Computed values

Task: estimate the DFT-HSE06 result for Sb on Hf's site in HfZrO4 (Cmmm) (remark: this method missed its lab check).
Answer: most positive stable charge state 1 e and minimum stable charge q<sub>min</sub> -1 e

Q: What does DD-RSH-CAM give for Sn on P's site in zinc-blende BP (F-43m) (remark: a further charge may be stable; this method missed its lab check)?
A: The most positive stable charge state is 0.00 e and the minimum stable charge q<sub>min</sub> is -1 e.

Q: What does DD-RSH-CAM give for Si-site Nb in ordered Ge<sub>0.25</sub>Si<sub>0.75</sub> (P-4m2) (an ordered alloy, on the 2g site with 2 Si + 2 Ge neighbours at a mean 2.38 Å) (remark: this method missed its lab check)?
A: The most positive stable charge state is 1 e and the minimum stable charge q<sub>min</sub> is -1 e.

Q: What does r2SCAN with HSE06 band edges give for As on Al's site in zinc-blende AlP (F-43m)?
A: The most positive stable charge state is 2 e and the minimum stable charge q<sub>min</sub> is 0.00 e.

Task: estimate the r2SCAN+rVV10 with HSE06 band edges result for B-site Ca in hexagonal boron nitride (remark: this method missed its lab check).
Answer: most positive stable charge state 1 e and minimum stable charge q<sub>min</sub> -1 e

Q: What does DD-RSH-CAM give for O at an interstitial site in rutile magnesium difluoride (remark: a lower state may be missing; the carriers may be the host's own; a charge may not be stable; this method missed its lab check)?
A: The most positive stable charge state is 2 e.

Task: estimate the r2SCAN with HSE06 band edges result for Ar at an interstitial site in m-zirconium(IV) oxide (remark: the carriers may be the host's own; a lower state may be missing).
Answer: most positive stable charge state 2 e and minimum stable charge q<sub>min</sub> -1 e

Task: estimate the r2SCAN with HSE06 band edges result for Ga-site Co in ZnInGaO<sub>4</sub> (IGZO) (R3m) (remark: a further charge may be stable; this method missed its lab check).
Answer: most positive stable charge state 2 e and minimum stable charge q<sub>min</sub> -1 e

Task: estimate the DD-RSH-CAM result for Al-site La in AlAs (aluminium arsenide).
Answer: most positive stable charge state 1 e and minimum stable charge q<sub>min</sub> 0.00 e

Q: What does DFT-HSE06 give for interstitial As in B4C (Cm) (remark: a lower state may be missing; a charge may not be stable; a further charge may be stable; the guest may have taken a host atom's site; this method missed its lab check)?
A: The most positive stable charge state is 3 e.

Task: estimate the DFT-HSE06 result for Si-site Ir in β-carborundum.
Answer: most positive stable charge state 1 e and minimum stable charge q<sub>min</sub> 0.00 e

Q: What does DD-RSH-CAM give for Li-site Al in rhombohedral lithium metaniobate (R3c) (remark: a further charge may be stable)?
A: The most positive stable charge state is 2 e and the minimum stable charge q<sub>min</sub> is 0.00 e.

Task: estimate the DD-RSH-CAM result for Sn-site Sb in cassiterite (tin(IV) oxide) (remark: a further charge may be stable; this method missed its lab check).
Answer: most positive stable charge state 1 e and minimum stable charge q<sub>min</sub> 0.00 e

Q: What does r2SCAN+rVV10 with HSE06 band edges give for S-site Cl in 3R-moly disulfide (on the 3a site with 3 Mo neighbours at a mean 2.40 Å) (remark: this method missed its lab check)?
A: The most positive stable charge state is 1 e.

Task: estimate the r2SCAN with HSE06 band edges result for B at an interstitial site in rutile (titanium(IV) oxide) (remark: a lower state may be missing; a further charge may be stable).
Answer: most positive stable charge state 3 e and minimum stable charge q<sub>min</sub> 1 e

Q: What does DFT-HSE06 give for Zn-site Ge in ZnTe (zinc telluride) (remark: a further charge may be stable)?
A: The most positive stable charge state is 2 e.

Task: estimate the DD-RSH-CAM result for W-site Si in tungstenite (tungsten(IV) sulfide) (P6<sub>3</sub>/mmc).
Answer: most positive stable charge state 0.00 e and minimum stable charge q<sub>min</sub> -2 e

Q: What does dielectric-dependent range-separated hybrid r2SCAN give for Si_Mo in free-standing monolayer 2H-MoTe<sub>2</sub> (remark: a charge is only barely stable)?
A: The maximum stable charge state is 1 e and the most negative thermodynamically stable charge is -2 e.

Q: What does r2SCAN with HSE06 band edges give for Na at an interstitial site in beta-gallium sesquioxide (remark: a lower state may be missing)?
A: The most positive stable charge state is 1 e and the minimum stable charge q<sub>min</sub> is 0.00 e.

Task: estimate the DFT-HSE06 result for Mo at an interstitial site in cubic dysprosium sesquioxide (remark: a lower state may be missing; a further charge may be stable; this method missed its lab check).
Answer: most positive stable charge state 6 e and minimum stable charge q<sub>min</sub> 0.00 e

Task: estimate the DD-RSH-CAM result for interstitial Ti in trigonal Te (P3121) (remark: a lower state may be missing; a further charge may be stable; this method missed its lab check).
Answer: most positive stable charge state 2 e and minimum stable charge q<sub>min</sub> 0.00 e

Task: estimate the DFT-HSE06 result for the Ni adatom defect in free-standing monolayer GaSe.
Answer: maximum stable charge state 1 e and most negative thermodynamically stable charge -1 e

Q: What does DD-RSH-CAM give for Ga-site W in GaAs (gallium monoarsenide)?
A: The most positive stable charge state is 1 e and the minimum stable charge q<sub>min</sub> is -1 e.

Q: What does DFT-HSE06 give for Ge-site Fe in α-quartz germanium(IV) oxide (P3<sub>1</sub>21) (remark: this method missed its lab check)?
A: The most positive stable charge state is 1 e and the minimum stable charge q<sub>min</sub> is -1 e.

Task: estimate the DD-RSH-CAM result for Ta at an interstitial site in Si<sub>2</sub>ON<sub>2</sub> (disilicon dinitride oxide) (Cmc2<sub>1</sub>) (remark: a lower state may be missing; the carriers may be the host's own; a charge may not be stable; this method missed its lab check).
Answer: most positive stable charge state 4 e

Task: estimate the DD-RSH-CAM result for Na at an interstitial site in ZrSiO<sub>4</sub> (zirconium(IV) silicate) (I4<sub>1</sub>/amd) (remark: a lower state may be missing; the carriers may be the host's own; a further charge may be stable; this method missed its lab check).
Answer: most positive stable charge state 1 e and minimum stable charge q<sub>min</sub> 0.00 e

Q: What does r2SCAN with HSE06 band edges give for As on O's site in cubic Y2O3 (Ia-3) (remark: a further charge may be stable; this method missed its lab check)?
A: The most positive stable charge state is 5 e and the minimum stable charge q<sub>min</sub> is -1 e.

Q: What does r2SCAN with HSE06 band edges give for Mg-site Hf in MgO (magnesium monoxide) (remark: a further charge may be stable)?
A: The most positive stable charge state is 2 e and the minimum stable charge q<sub>min</sub> is 0.00 e.

Q: What does DD-RSH-CAM give for Ge-site vanadium in cristobalite-like germanium(IV) selenide (I-42d) (remark: a further charge may be stable; this method missed its lab check)?
A: The most positive stable charge state is 0.00 e.

Task: estimate the DD-RSH-CAM result for F at an interstitial site in AlSb (aluminium antimonide) (remark: a lower state may be missing; this method missed its lab check).
Answer: most positive stable charge state 1 e and minimum stable charge q<sub>min</sub> -1 e

Task: estimate the r2SCAN with HSE06 band edges result for Hf-site Sn in t-hafnium(IV) oxide (remark: a further charge may be stable).
Answer: most positive stable charge state 0.00 e and minimum stable charge q<sub>min</sub> -2 e

Q: What does DFT-HSE06 give for Al at an interstitial site in 2H-molybdenum(IV) selenide (remark: a lower state may be missing; a further charge may be stable; a charge may not be stable; this method missed its lab check)?
A: The most positive stable charge state is 3 e.